Computed values

Formula	Space group	System	Functional	Remark	On-site force constant of Ag (softest direction) [eV/Å²]	On-site force constant of Ag (intermediate direction) [eV/Å²]	On-site force constant of Ag (stiffest direction) [eV/Å²]
zinc-blende GeSi	F-43m	Ag on Ge's site, ordered model, charge -1	HSE06	rough, as its electronic state depends on the k-points; the force constants are rough	5.7	10.2	10.4